We ran r²SCAN on Ir on Al's site in wurtzite AlN (P63mc) (charge -1, 3 unpaired electrons) and found that its on-site force constant of Ir (softest direction) is 8.7 eV/Å², its on-site force constant of Ir (intermediate direction) is 8.7 eV/Å² and its on-site force constant of Ir (stiffest direction) is 12.2 eV/Å².